DFT results

According to AM05, Co2CrSi in Fm-3m has an average DOS within approximately ±0.4 eV of the Fermi level of 0.758 states/eV per atom and a maximum atom-resolved spin moment of 2.010 Bohr magnetons.

At the DFT-PBE level, a vanadium dopant on a Ti site (site 3 of 4) in Ti4NbAl2C3 in R3m (x_V = 6.25%) shows an average DOS within approximately ±0.4 eV of the Fermi level of 0.343 states/eV per atom.

At the DFT-PBE level, GaAlAsBi in R3m shows an average DOS within approximately ±0.4 eV of the Fermi level of 0.065 states/eV per atom.

According to DFT-PBEsol, Si2GeC in P-4m2 has an average DOS within approximately ±0.4 eV of the Fermi level of 0.175 states/eV per atom.

According to BLYP, Hf2ZrTiN4 in C2/m has an average DOS within approximately ±0.4 eV of the Fermi level of 0.385 states/eV per atom.

According to DFT-PBEsol, neutral V_C in HfNbC2 in R-3m (28-site supercell) has an average DOS within approximately ±0.4 eV of the Fermi level of 0.278 states/eV per atom.

According to AM05, Te_P (site 1 of 3) in Ca2Cu6P5 in I4/mmm (x_Te = 10%) has an average DOS within approximately ±0.4 eV of the Fermi level of 0.311 states/eV per atom.

At the DFT-PBEsol level, O_N in molybdenum mononitride in P6_3/mmc (1 out of 16) shows an average DOS within approximately ±0.4 eV of the Fermi level of 0.456 states/eV per atom.

According to DFT-PBEsol, dinickel boride in I4/mcm has an average DOS within approximately ±0.4 eV of the Fermi level of 0.657 states/eV per atom.

According to DFT (LDA), Al_Si (next to 2 Co and 2 Ni) in Co3Ni2Si10 in C2/m (x_Al = 5%) has an average DOS within approximately ±0.4 eV of the Fermi level of 0.260 states/eV per atom.

According to DFT-PBEsol, La_Y in YB2C2 in P4/mbm (1 out of 8) has an average DOS within approximately ±0.4 eV of the Fermi level of 0.173 states/eV per atom.

According to r2SCAN+rVV10, Co2P in I4/mmm (under +1.5% of biaxial strain in the (001) plane) has an average DOS within approximately ±0.4 eV of the Fermi level of 0.535 states/eV per atom.